the O-doped (10-13)[1-210] symmetric tilt grain boundary in hcp Ru (interstitial site, solute coverage 2.25 atoms/nm²) was studied in r2SCAN + Landauer transport (remark: this method missed its lab check on pure metals' clean boundaries; may not be converged), where its added area-specific resistance vs. the undoped boundary equals 0.099 fΩ m², its specific resistance equals 0.417 fΩ m², its R̄ equals 42.3 % and its ballistic Landauer conductance per unit area equals 1.014 ×10¹⁵ S/m².
Al at the Σ9 (221)[1-10] symmetric tilt grain boundary in fcc Cu (substituting for Cu, 5.21 solute atoms per nm²) was studied in LAK + Landauer transport (remark: the same calculation in r2SCAN missed its lab check on pure metals' clean boundaries; the solute hardly binds there; the solute's site lies off the boundary plane; may not be converged), where its added area-specific resistance vs. the undoped boundary equals 0.077 fΩ m², its specific resistance equals 0.331 fΩ m², its R̄ equals 27.4 % and its ballistic Landauer conductance per unit area equals 0.8261 ×10¹⁵ S/m².